First-principles data

Task: estimate the DFT (r2SCAN) result for v_{O}× (next to 1 Cd, 1 Sn and 2 Zn) in ordered Cd₀.₅Zn₁.₅SnO₄ (R3̄m, #166) (28-atom supercell).
Answer: average nearest-neighbor outward relaxation at the defect site 0.005 Å and greatest distance moved by any host atom 0.208 Å

Q: What does DFT-PBEsol give for a neutral Pd vacancy in ErPd2In (Fm-3m) (32-atom cell)?
A: The average nearest-neighbor outward relaxation at the defect site is -0.031 Å and the greatest distance moved by any host atom is 0.109 Å.

Task: estimate the DFT (r2SCAN) result for Ni_{Au}× in La₂Ni₃AuAs₄ (P4̄m2, #115) (40-atom supercell).
Answer: average nearest-neighbor outward relaxation at the defect site -0.170 Å and greatest distance moved by any host atom 0.170 Å

Q: What does hybrid DFT (HSE06) give for Va_{O}× (site 2 of 6) in Ta₂NbVO₁₀ (Amm2, #38) (28-atom supercell)?
A: The average nearest-neighbor outward relaxation at the defect site is 0.175 Å and the greatest distance moved by any host atom is 0.852 Å.

Task: estimate the DFT (r2SCAN) result for a neutral Ge-on-In antisite in BaInGe (P3m1) (27-atom cell).
Answer: average nearest-neighbor outward relaxation at the defect site -0.099 Å and greatest distance moved by any host atom 0.101 Å

Task: estimate the DFT (r2SCAN) result for a neutral P vacancy in ZrFe4P2 (P42/mnm) (28-atom cell).
Answer: average nearest-neighbor outward relaxation at the defect site -0.133 Å and greatest distance moved by any host atom 0.203 Å

Q: What does DFT (r2SCAN) give for a neutral Sn vacancy in Si4C3Sn (R3m) (32-atom cell)?
A: The average nearest-neighbor outward relaxation at the defect site is 0.045 Å and the greatest distance moved by any host atom is 0.141 Å.

Task: estimate the DFT (r2SCAN) result for v_{Se}× (site 2 of 6) in MgCd₂Zn₃Se₆ (P3m1, #156) (36-atom supercell).
Answer: average nearest-neighbor outward relaxation at the defect site -0.346 Å and greatest distance moved by any host atom 0.598 Å

Q: What does DFT (r2SCAN) give for a neutral Sc-on-La antisite in LaScO3 (P-6m2) (45-atom cell)?
A: The average nearest-neighbor outward relaxation at the defect site is -0.209 Å and the greatest distance moved by any host atom is 0.209 Å.

Task: estimate the DFT (r2SCAN) result for v_{O}× in AgCuO₂ (P6₃/mmc, #194) (32-atom supercell).
Answer: average nearest-neighbor outward relaxation at the defect site -0.027 Å and greatest distance moved by any host atom 0.154 Å

Task: estimate the DFT (r2SCAN) result for v_{Fe}× (next to 13 Fe and 1 Rh) in Fe₇Rh (R3̄m, #166) (32-atom supercell).
Answer: average nearest-neighbor outward relaxation at the defect site -0.037 Å and greatest distance moved by any host atom 0.122 Å

Task: estimate the DFT (r2SCAN) result for Zr_{Mg}× (next to 10 Mg and 2 Zr) in CaMg₁₄Zr (P6̄m2, #187) (32-atom supercell).
Answer: average nearest-neighbor outward relaxation at the defect site -0.004 Å and greatest distance moved by any host atom 0.051 Å

Task: estimate the hybrid DFT (HSE06) result for a neutral Pb vacancy in PbCd3S4 (Pm) (32-atom cell).
Answer: average nearest-neighbor outward relaxation at the defect site -0.128 Å and greatest distance moved by any host atom 1.084 Å

Task: estimate the DFT (r2SCAN) result for a neutral Ga vacancy (site 5 of 8) in Ga8As3Sb5 (Pm) (32-atom cell).
Answer: average nearest-neighbor outward relaxation at the defect site -0.273 Å and greatest distance moved by any host atom 0.317 Å

Task: estimate the DFT (r2SCAN) result for a neutral Ge vacancy in SrRhIrGe2 (I-4m2) (25-atom cell).
Answer: average nearest-neighbor outward relaxation at the defect site -0.011 Å and greatest distance moved by any host atom 0.086 Å

Task: estimate the DFT (r2SCAN) result for a neutral Zr-on-Zn antisite in Sc2ZrZn (P4/mmm) (32-atom cell).
Answer: average nearest-neighbor outward relaxation at the defect site 0.038 Å and greatest distance moved by any host atom 0.112 Å

Q: What does DFT (r2SCAN) give for a neutral Si vacancy (site 1 of 2) in Nb3WSi2C6 (P3m1) (36-atom cell)?
A: The average nearest-neighbor outward relaxation at the defect site is 0.435 Å and the greatest distance moved by any host atom is 0.500 Å.

Q: What does DFT (r2SCAN) give for a neutral N vacancy (site 2 of 2) in Sc4InN3 (P63/mmc) (48-atom cell)?
A: The average nearest-neighbor outward relaxation at the defect site is 0.087 Å and the greatest distance moved by any host atom is 0.101 Å.

Q: What does DFT (r2SCAN) give for Zn_{La}× in LaCu₂Zn₂ (I4/mmm, #139) (25-atom supercell)?
A: The average nearest-neighbor outward relaxation at the defect site is -0.043 Å and the greatest distance moved by any host atom is 0.211 Å.

Q: What does DFT (r2SCAN) give for v_{Ru}× (site 2 of 3) in Y₂Ru₃CoSi₄ (P4̄m2, #115) (30-atom supercell)?
A: The average nearest-neighbor outward relaxation at the defect site is -0.029 Å and the greatest distance moved by any host atom is 0.031 Å.

Q: What does DFT (r2SCAN) give for v_{Sb}× (site 3 of 8) in ordered In₀.₁₂₅Ga₀.₇₅Al₀.₁₂₅Sb (P1, #1) (32-atom supercell)?
A: The average nearest-neighbor outward relaxation at the defect site is -0.318 Å and the greatest distance moved by any host atom is 1.136 Å.

Task: estimate the DFT (r2SCAN) result for v_{Zr}× (14-fold site) in Zr₂In (P6₃/mmc, #194) (36-atom supercell).
Answer: average nearest-neighbor outward relaxation at the defect site -0.010 Å and greatest distance moved by any host atom 0.247 Å

Q: What does DFT (r2SCAN) give for v_{Sr}× in Sr₂Zn₇In (P4̄m2, #115) (30-atom supercell)?
A: The average nearest-neighbor outward relaxation at the defect site is -0.034 Å and the greatest distance moved by any host atom is 0.133 Å.

Q: What does DFT (r2SCAN) give for Mg_{Ag}× in Mg₈YAg₄ (C2/m, #12) (26-atom supercell)?
A: The average nearest-neighbor outward relaxation at the defect site is 0.048 Å and the greatest distance moved by any host atom is 0.079 Å.

Q: What does DFT-PBEsol give for v_{Co}× (next to 11 Co and 1 Ni) in Co₄PtNi (Pmm2, #25) (36-atom supercell)?
A: The average nearest-neighbor outward relaxation at the defect site is -0.018 Å and the greatest distance moved by any host atom is 0.075 Å.

Task: estimate the DFT (r2SCAN) result for a neutral Al vacancy in Mg6ZnAl (P-6m2) (48-atom cell).
Answer: average nearest-neighbor outward relaxation at the defect site 0.003 Å and greatest distance moved by any host atom 0.060 Å

Task: estimate the DFT (r2SCAN) result for a neutral Se vacancy (4-fold site) in Sn3TeSe3 (P21/m) (28-atom cell).
Answer: average nearest-neighbor outward relaxation at the defect site 0.015 Å and greatest distance moved by any host atom 0.495 Å

Task: estimate the r2SCAN+D3(BJ) result for v_{Cl}× in ThOHCl (R3̄m, #166) (32-atom supercell).
Answer: average nearest-neighbor outward relaxation at the defect site -0.033 Å and greatest distance moved by any host atom 0.114 Å

Q: What does DFT (r2SCAN) give for v_{N}× (next to 2 Al, 1 Ga and 1 In) in ordered In₀.₃₇₅Ga₀.₁₂₅Al₀.₅N (P4̄, #81) (32-atom supercell)?
A: The average nearest-neighbor outward relaxation at the defect site is 0.001 Å and the greatest distance moved by any host atom is 0.335 Å.

Task: estimate the DFT (r2SCAN) result for v_{Sn}× in SrPd₂SnAs (P4/nmm, #129) (30-atom supercell).
Answer: average nearest-neighbor outward relaxation at the defect site -0.213 Å and greatest distance moved by any host atom 0.319 Å

Q: What does DFT (r2SCAN) give for Va_{S}× (3-fold site) in Na₂NbVS₄ (P6̄m2, #187) (32-atom supercell) (remark: doubtful: a label or description may not fit the structure that was computed)?
A: The average nearest-neighbor outward relaxation at the defect site is 0.167 Å and the greatest distance moved by any host atom is 0.369 Å.

Q: What does DFT (r2SCAN) give for v_{Ge}× (3-fold site) in Ca₃Pt₂Rh₂Ge₄ (Immm, #71) (33-atom supercell)?
A: The average nearest-neighbor outward relaxation at the defect site is 0.066 Å and the greatest distance moved by any host atom is 0.139 Å.